Compound  Symmetry  Case  Theory  Remark  Result
tin lead telluride (SnPb₃Te₄)  Pm3̄m, cubic  -  DFT (PBEsol)  -  transverse speed of sound in a polycrystal 1.882 km/s; elastic Debye temperature 194.2 K
strontium magnesium sulfide (SrMg₃S₄)  Cmmm, orthorhombic  -  r2SCAN meta-GGA  -  hole mass (harmonic mean over directions) 0.583 m_e
In₂Ga₃BAs₆  Pmm2, orthorhombic  -  optB88-vdW  -  formation energy -0.10 eV/atom
AgLuZn  P-62m  -  DFT (PBEsol)  doubtful  density of states within about 0.2 eV of the Fermi level 0.591 states/eV per atom
Au₂HgGeTe₄  I4̄2m, tetragonal  -  r2SCAN meta-GGA  without LO-TO splitting  highest zone-center phonon frequency 206 cm-1
SiGe  R3̄m, rhombohedral  -  optPBE-vdW  -  volume 22.2 Å³/atom
delafossite YCuO₂  R3̄m, rhombohedral  +1% biaxial strain in the (11-20) plane  WC  -  volume 15.3 Å³/atom
CdSb₂S₄  C2/m, monoclinic  -  vdW-DF-C09  -  volume 23.4 Å³/atom